{"formula": "MnCoCaGe2", "sg": "I-4m2", "case": "+1.5% biaxial strain in the (001) plane", "xc": "GGA-PBEsol", "lowest optical-branch frequency at the BZ center (negative for an imaginary mode) [cm^-1]": 114.5}